Calculated properties

Cs2NiTe2 (Immm) was studied in r²SCAN+rVV10, where its formation energy equals -0.82 eV/atom.

beta-RhLiO2 was studied in r2SCAN, where its magnetic moment equals 0.00 μB/atom.

NbNiSe3 (C2/m) was studied in r²SCAN+rVV10, where its density equals 6.21 g/cm³, its energy above competing phases equals 72 meV/atom, its cohesive energy equals 4.65 eV/atom and its states at Fermi level equals 0.63 per eV per atom.

CsCu3Te2 (P-3m1) was studied in r2SCAN, where its density equals 4.68 g/cm³, its energy above competing phases equals 109 meV/atom and its cohesive energy equals 3.15 eV/atom.

Within r²SCAN+rVV10, CuGd2KS4 (Cmcm) is found to have a bulk modulus of 58 GPa.

RuVAs (Pnma) was studied in PBE, where its magnetic moment equals 0.00 μB/atom.

Within r²SCAN+U+rVV10, CrTiBr6 (P42/m) (remark: the magnetic order is undecided) is found to have a magnetic moment of 0.25 μB/atom.

GdPt5 (P6/mmm) was studied in r2SCAN, where its density equals 17.28 g/cm³, its energy above competing phases equals -63 meV/atom, its cohesive energy equals 6.14 eV/atom and its states at Fermi level equals 0.67 per eV per atom.

YNi5Si3 (Cmcm) was studied in r2SCAN, where its density equals 6.43 g/cm³, its energy above competing phases equals 26 meV/atom, its cohesive energy equals 5.29 eV/atom and its states at Fermi level equals 0.44 per eV per atom.

Within r2SCAN, Cu2RbO2F (I4_1md) is found to have a spin polarisation of a current along its best direction of 0.0 %, a largest altermagnetic splitting of 0.00 eV, a mean altermagnetic splitting of 0.000 eV and a lead of the best altermagnetic order over the best other of -23.7 meV per magnetic atom.

Na2FeO4 (Cmcm) was studied in r²SCAN+U, where its volume equals 13.4 Å³/atom.

K2PdSe2 (Immm) was studied in PBE, where its magnetic moment equals 0.00 μB/atom.

LiHoO2 (P3m1) was studied in HSE06 (remark: 4f levels left out), where its calculated least direct gap equals 6.25 eV.

MnBa4O5 (Cmcm) was studied in r²SCAN+U, where its magnetic moment equals 0.00 μB/atom.

Within PBEsol+DMFT at 600 K, CoTeO3 (Pnma) (double counting: following, kelvin: 600) is found to have a magnetic ions' share of the states at the poorer edge of the gap by DMFT, taken as 0 if there is no gap or a wide band sets it of 34 % and a mean lasting moment of the Co atoms by DMFT of 2.9 μB.

Within r²SCAN+rVV10, PtNa2P2 (P2_1/c) is found to have a density of 5.74 g/cm³, an energy above competing phases of -69 meV/atom and a cohesive energy of 3.79 eV/atom.

Ga2RuMn (Fm-3m) was studied in r2SCAN, where its volume equals 13.8 Å³/atom.

U2BaPo6 (Immm) was studied in PBE, where its magnetic moment equals 0.00 μB/atom.

Within optB86b-vdW, TlOCl (Pmmn) is found to have a calculated least direct gap of 0.94 eV.

Within r²SCANh, Li2TeO3 (Cc) is found to have a magnetic moment of 0.00 μB/atom.

AlNi4Ti3 (Im-3m) was studied in PBE, where its formation energy equals -0.43 eV/atom.

Within r²SCAN+U with independent particles and r²SCAN+U's gap, at long wavelengths, FeMnO2 (C2/m) (gap: own, wavelength: 589, thickness: 500) is found to have a long-wave refractive index by independent particles of 2.21 and a long-wave birefringence by independent particles of 0.026.

Within HSE06, Li3YSb2 (P-3m1) is found to have a calculated least direct gap of 1.37 eV.

Within r²SCAN+rVV10, LaHBr2 (P6_3/mmc) is found to have an exfoliation energy of 12.4 meV/Å².